Task: estimate the GGA-PBE result for Li2Pt7Pd7 (space group Cm).
Answer: mean atomic volume 15.0 A^3/atom